DFT results

crystal	symmetry	functional	remark	energy of mixing from CaMoO4 and SrMoO4 in the I41/a structure [meV/atom]
SrCaMo2O8	I-4	WC	doubtful: it includes the strain energy of another functional's geometry	7.366